Simulation summary

compound  case  theory  remark  lg(D / cm² s⁻¹) at 100 °C, Fermi level at EC, with trapping at charge -1  lg(D / cm² s⁻¹) at 200 °C, Fermi level at EC, with trapping at charge -1  lg(D / cm² s⁻¹) at 300 °C, Fermi level at EC, with trapping at charge -1  lg(D / cm² s⁻¹) at 400 °C, Fermi level at EC, with trapping at charge -1
interstitial H in amorphous InGaZnO4 of low density (4.75 g/cm³)  168-atom sample no. 5  r²SCAN + transition-state theory  a learned potential made the glass; the activation energy is too high, to judge by measurements  -20.1  -16.1  -13.5  -11.7